Calculated properties

With DFT (r2SCAN), we obtain for a Ga atom (bonded to 4 O; 3.84 Å from the defect) at an O vacancy holding one H (charge -1; as H on metal; the missing O was bonded to 1 In and 2 Ga; nearest metals Ga at 1.8 Å, In at 2.1 Å, Ga at 2.4 Å, In at 3.0 Å and Ga at 3.6 Å) in amorphous In-Ga oxide (In:Ga = 1:2) (remark: not checked against measurements; a learned potential made the glass; it may ionize in a larger cell; metals trap two of the electrons, and in HSE06 such forms are almost never as stable as charge +1; without the cell's charged background, about 0.2 eV higher per unit of positive charge; with the core hole its sign may differ) an initial-state chemical shift of the Ga 1s binding energy from its mean in the defect-free film of -0.14 eV and an initial-state ΔBE(Ga 1s) vs. the same atom without the defect of -0.03 eV. Calculations on a Ga atom (bonded to 4 O; 3.56 Å from the defect) at an O vacancy (charge +2; the missing O was bonded to 3 Ga; nearest metals Ga at 2.4 Å, Ga at 2.8 Å, Ga at 2.9 Å, Ga at 3.2 Å and Ga at 3.3 Å) in amorphous phase of In-Ga-Zn-O with 1:4:1 cation stoichiometry with DFT (r2SCAN) (remark: not checked against measurements; a learned potential made the glass; includes a lasting rearrangement of the glass; without the cell's charged background, about 0.2 eV higher per unit of positive charge; with the core hole its sign may differ) yield an initial-state chemical shift of the Ga 1s binding energy from its mean in the defect-free film of 0.72 eV and an initial-state ΔBE(Ga 1s) vs. the same atom without the defect of 0.27 eV. Calculations on a Ga atom (with a share of the trapped electrons; neighbours O at 1.92, 1.97 and 2.11 Å; nearest metal Ga at 2.85 Å; 3.16 Å from the defect) at interstitial H (charge -1; as a hydroxyl; nearest metals Ga at 2.5 Å, Ga at 2.5 Å, Ga at 2.7 Å, Ga at 3.2 Å and Ga at 3.2 Å) in glassy Ga₂O₃ with DFT (r2SCAN) (remark: not checked against measurements; a learned potential made the glass; metals trap two of the electrons; without the cell's charged background, about 0.2 eV higher per unit of positive charge; with the core hole its sign may differ) yield an initial-state chemical shift of the Ga 1s binding energy from its mean in the defect-free film of -0.61 eV and an initial-state ΔBE(Ga 1s) vs. the same atom without the defect of -1.04 eV. With DFT (r2SCAN), we obtain for a Ga atom (bonded to 4 O; 2.74 Å from the defect) at interstitial H (charge -1; as H on metal; nearest metals Ga at 1.5 Å, Zn at 2.2 Å, Ga at 2.7 Å, Ga at 3.0 Å and Ga at 3.3 Å) in amorphous Ga-Zn-O with Ga:Zn = 5:1 (remark: not checked against measurements; a learned potential made the glass; usually not the lowest form at this charge; includes a lasting rearrangement of the glass; without the cell's charged background, about 0.2 eV higher per unit of positive charge; with the core hole its sign may differ) an initial-state chemical shift of the Ga 1s binding energy from its mean in the defect-free film of -0.46 eV and an initial-state ΔBE(Ga 1s) vs. the same atom without the defect of -0.41 eV. Calculations on a Ga atom (bonded to 4 O; 2.88 Å from the defect) at interstitial H (charge -1; as a hydroxyl; nearest metals In at 2.4 Å, In at 2.6 Å, Zn at 2.6 Å, Zn at 2.8 Å and Ga at 2.9 Å) in amorphous phase of InGaZnO₄ (270 K/ps quench) with DFT (r2SCAN) (remark: not checked against measurements; a learned potential made the glass; it may ionize in a larger cell; metals trap two of the electrons, and in HSE06 such forms are almost never as stable as charge +1; includes a lasting rearrangement of the glass; without the cell's charged background, about 0.2 eV higher per unit of positive charge; with the core hole its sign may differ) yield an initial-state chemical shift of the Ga 1s binding energy from its mean in the defect-free film of -0.08 eV and an initial-state ΔBE(Ga 1s) vs. the same atom without the defect of 0.10 eV. Calculations on a Ga atom (bonded to 4 O; to 5 O without the defect; 2.96 Å from the defect) at an O vacancy holding two H (charge +2; as one H on metal and a hydroxyl; the missing O was bonded to 2 Ga and 1 Zn; nearest metals Ga at 1.5 Å, Zn at 2.4 Å, Ga at 2.5 Å, Zn at 3.1 Å and Zn at 3.3 Å) in amorphous Ga-Zn oxide (Ga:Zn = 1:1) with DFT (r2SCAN) (remark: not checked against measurements; a learned potential made the glass; without the cell's charged background, about 0.2 eV higher per unit of positive charge; with the core hole its sign may differ) yield an initial-state chemical shift of the Ga 1s binding energy from its mean in the defect-free film of 0.16 eV and an initial-state ΔBE(Ga 1s) vs. the same atom without the defect of 0.38 eV. With DFT (r2SCAN), we obtain for a Ga atom (bonded to 4 O; 2.91 Å from the defect) at interstitial H (charge -1; as a hydroxyl; nearest metals Ga at 2.3 Å, Zn at 2.5 Å, Ga at 2.7 Å, Zn at 2.8 Å and Ga at 2.9 Å) in amorphous Ga-Zn oxide (Ga:Zn = 2:1) (remark: not checked against measurements; a learned potential made the glass; metals trap two of the electrons; without the cell's charged background, about 0.2 eV higher per unit of positive charge; with the core hole its sign may differ) an initial-state chemical shift of the Ga 1s binding energy from its mean in the defect-free film of 0.03 eV and an initial-state ΔBE(Ga 1s) vs. the same atom without the defect of 0.17 eV. With DFT (r2SCAN), we obtain for a Ga atom (bonded to 4 O; 3.05 Å from the defect) at an O vacancy holding one H (charge +1; as H on metal; the missing O was bonded to 3 Ga; nearest metals Ga at 1.8 Å, Ga at 2.0 Å, Ga at 2.1 Å, Ga at 3.1 Å and Ga at 3.6 Å) in amorphous In-Ga-O with In:Ga = 1:5 (remark: not checked against measurements; a learned potential made the glass; without the cell's charged background, about 0.2 eV higher per unit of positive charge; with the core hole its sign may differ) an initial-state chemical shift of the Ga 1s binding energy from its mean in the defect-free film of 0.37 eV and an initial-state ΔBE(Ga 1s) vs. the same atom without the defect of 0.02 eV. With DFT (r2SCAN), we obtain for a Ga atom (bonded to 4 O; 2.50 Å from the defect) at interstitial H (charge -1; as H on metal; nearest metals Ga at 1.8 Å, In at 2.1 Å, Ga at 2.5 Å, Zn at 2.6 Å and Ga at 2.6 Å) in amorphous phase of In-Ga-Zn-O with 1:3:2 cation stoichiometry (remark: not checked against measurements; a learned potential made the glass; usually not the lowest form at this charge; without the cell's charged background, about 0.2 eV higher per unit of positive charge; with the core hole its sign may differ) an initial-state chemical shift of the Ga 1s binding energy from its mean in the defect-free film of 0.07 eV and an initial-state ΔBE(Ga 1s) vs. the same atom without the defect of -0.13 eV. With DFT (r2SCAN), we obtain for a Ga atom (bonded to 4 O; 2.52 Å from the defect) at interstitial H (charge -1; as a hydroxyl; nearest metals Zn at 2.5 Å, Ga at 2.5 Å, Ga at 2.6 Å, Zn at 2.9 Å and Ga at 3.1 Å) in amorphous In-Ga-Zn oxide (In:Ga:Zn = 1:2:1) (remark: not checked against measurements; a learned potential made the glass; it may ionize in a larger cell; metals trap two of the electrons, and in HSE06 such forms are almost never as stable as charge +1; includes a lasting rearrangement of the glass; without the cell's charged background, about 0.2 eV higher per unit of positive charge; with the core hole its sign may differ) an initial-state chemical shift of the Ga 1s binding energy from its mean in the defect-free film of -0.55 eV and an initial-state ΔBE(Ga 1s) vs. the same atom without the defect of -0.33 eV. With DFT (r2SCAN), we obtain for a Ga atom (bonded to 4 O; 3.80 Å from the defect) at an O vacancy (charge 0; the missing O was bonded to 1 In, 1 Ga and 1 Zn; nearest metals Zn at 1.6 Å, Ga at 1.6 Å, In at 2.2 Å, Ga at 3.2 Å and Ga at 3.7 Å) in amorphous phase of In-Ga-Zn-O with 3:2:1 cation stoichiometry (remark: not checked against measurements; a learned potential made the glass; with the core hole its sign may differ) an initial-state chemical shift of the Ga 1s binding energy from its mean in the defect-free film of 0.22 eV and an initial-state ΔBE(Ga 1s) vs. the same atom without the defect of 0.05 eV. Calculations on a Ga atom (bonded to 4 O; 3.76 Å from the defect) at interstitial H (charge -1; as a hydroxyl; nearest metals Ga at 2.3 Å, In at 2.6 Å, In at 2.7 Å, Ga at 2.7 Å and Ga at 2.7 Å) in amorphous In-Ga-O with In:Ga = 1:1 with DFT (r2SCAN) (remark: not checked against measurements; a learned potential made the glass; metals trap two of the electrons, and in HSE06 such forms are almost never as stable as charge +1; includes a lasting rearrangement of the glass; without the cell's charged background, about 0.2 eV higher per unit of positive charge; with the core hole its sign may differ) yield an initial-state chemical shift of the Ga 1s binding energy from its mean in the defect-free film of 0.06 eV and an initial-state ΔBE(Ga 1s) vs. the same atom without the defect of 0.04 eV.